r²SCAN run on amorphous phase of InGaZnO4 (3 K/ps quench), Ga atom (bonded to 4 O; 3.30 Å from the defect) at an O vacancy (charge 0; the missing O was bonded to 1 In, 1 Ga and 1 Zn; nearest metals Zn at 1.5 Å, In at 1.6 Å, Ga at 2.6 Å, Ga at 3.3 Å and In at 3.7 Å) (remark: such values missed their lab check; a learned potential made the glass) finished: quadrupole coupling C_Q of ⁷¹Ga = 23.6 MHz, field-gradient asymmetry η = 0.39